{"compound": "zirconium sulfocarbide MAX phase", "space_group": "P6₃/mmc, No. 194", "method": "r²SCAN+rVV10, for the best-conducting or the mean polarisation", "lowest plasmon energy for the electric field along the most conductive direction or averaged over directions [eV]": 20.94}
{"compound": "Na2Sr2Hg", "space_group": "P4/mmm", "method": "r²SCAN, for the best-conducting or the mean polarisation", "lowest plasmon energy for the electric field along the most conductive direction or averaged over directions [eV]": 4.31}
{"compound": "Hg₃Li₂Mg₃", "space_group": "P6₃/mcm, No. 193", "method": "r²SCAN, for the best-conducting or the mean polarisation", "lowest plasmon energy for the electric field along the most conductive direction or averaged over directions [eV]": 10.33}
{"compound": "HgMgPb", "space_group": "P4mm, No. 99", "method": "r²SCAN, for the best-conducting or the mean polarisation", "lowest plasmon energy for the electric field along the most conductive direction or averaged over directions [eV]": 10.72}
{"compound": "PtAlSi", "space_group": "Pnma", "method": "r²SCAN, for the best-conducting or the mean polarisation", "lowest plasmon energy for the electric field along the most conductive direction or averaged over directions [eV]": 20.15}
{"compound": "PdZnZr₄", "space_group": "I422, No. 97", "method": "r²SCAN, for the best-conducting or the mean polarisation", "lowest plasmon energy for the electric field along the most conductive direction or averaged over directions [eV]": 15.86}
{"compound": "AuSbSn", "space_group": "P2₁3, No. 198", "method": "r²SCAN, for the best-conducting or the mean polarisation", "remark": "above a zero of ε1 at 0.36 eV that is too damped to count", "lowest plasmon energy for the electric field along the most conductive direction or averaged over directions [eV]": 14.58}
{"compound": "ZnTe (zinc telluride)", "space_group": "Cmcm, No. 63", "method": "r²SCAN+rVV10, for the best-conducting or the mean polarisation", "lowest plasmon energy for the electric field along the most conductive direction or averaged over directions [eV]": 15.75}
{"compound": "AcSbTe", "space_group": "P4/nmm", "system": "wavelength: 633, thickness: 10", "method": "r²SCAN+rVV10, for the best-conducting or the mean polarisation", "lowest plasmon energy for the electric field along the most conductive direction or averaged over directions [eV]": 13.02}
{"compound": "Li9Hg", "space_group": "P4/mmm", "method": "r²SCAN, for the best-conducting or the mean polarisation", "lowest plasmon energy for the electric field along the most conductive direction or averaged over directions [eV]": 7.28}
{"compound": "BiSr", "space_group": "Cmcm, No. 63", "method": "r²SCAN, for the best-conducting or the mean polarisation", "lowest plasmon energy for the electric field along the most conductive direction or averaged over directions [eV]": 1.54}
{"compound": "S₇Ta₂Ti₃", "space_group": "P3m1, No. 156", "system": "wavelength: 633, thickness: 10", "method": "r²SCAN+D4, for the best-conducting or the mean polarisation", "lowest plasmon energy for the electric field along the most conductive direction or averaged over directions [eV]": 21.66}
{"compound": "NaTa2Nb2O6", "space_group": "P4/mmm", "method": "r²SCAN+rVV10, for the best-conducting or the mean polarisation", "lowest plasmon energy for the electric field along the most conductive direction or averaged over directions [eV]": 12.71}
{"compound": "Heusler Pt₂ScSn", "method": "r²SCAN, for the best-conducting or the mean polarisation", "remark": "above a zero of ε1 at 2.37 eV that is too damped to count", "lowest plasmon energy for the electric field along the most conductive direction or averaged over directions [eV]": 13.33}
{"compound": "N₃Ru₄Y₈", "space_group": "P4/mmm, No. 123", "system": "wavelength: 633, thickness: 10", "method": "r²SCAN+rVV10, for the best-conducting or the mean polarisation", "remark": "above a zero of ε1 at 1.47 eV that is too damped to count", "lowest plasmon energy for the electric field along the most conductive direction or averaged over directions [eV]": 12.13}
{"compound": "BaBi₂Zn", "space_group": "I4/mmm, No. 139", "method": "r²SCAN+rVV10, for the best-conducting or the mean polarisation", "lowest plasmon energy for the electric field along the most conductive direction or averaged over directions [eV]": 11.51}